Computed values

According to RPBE + transition-state theory with r²SCAN vibrations, the Al adatom on Al-terminated D023 Al3Zr(110) (most stable termination, unreconstructed) (remark: the same calculation in r2SCAN missed its lab check on pure metals' adatoms) has a log10 of the in-plane defect diffusivity perpendicular to [-110] in cm²/s at 300 °C of -10.8, a common logarithm of the surface mass-transport product δD (cm³/s) across [-110] in stoichiometric material at 100 °C of -27.6, a common logarithm of the surface mass-transport product δD (cm³/s) across [-110] in stoichiometric material at 300 °C of -20.9 and a common logarithm of the surface mass-transport product δD (cm³/s) across [-110] in stoichiometric material at 400 °C of -19.1.

According to RPBE + transition-state theory with r²SCAN vibrations, an adsorbed silicon atom on the Si-terminated surface of (110)-oriented I4/mmm Pt2Si (most stable termination, unreconstructed) (remark: the same calculation in r2SCAN missed its lab check on pure metals' adatoms; the barrier is too low for transition-state theory) has a base-10 logarithm of the defect diffusion coefficient (cm²/s) parallel to [-110] at 300 °C of -4.8, a log10 [δ_sD_s (cm³/s)] along [-110], 100 °C, stoichiometric compound of -33.8, a log10 [δ_sD_s (cm³/s)] along [-110], 300 °C, stoichiometric compound of -25.8 and a log10 [δ_sD_s (cm³/s)] along [-110], 400 °C, stoichiometric compound of -23.5.